{"formula": "AsO2", "sg": "No. 62", "xc": "HSEsol", "calculated E_g (direct) [eV]": 5.648}
{"formula": "Heusler Co2MnGa", "sg": "No. 225", "case": "Ga-site Pb, 1 in every 8 substituted", "xc": "PBEsol+DMFT", "largest screened d-shell local moment in the paramagnetic phase [μ_B]": 3.393, "largest equal-time local magnetic moment of any d shell [μ_B]": 3.581}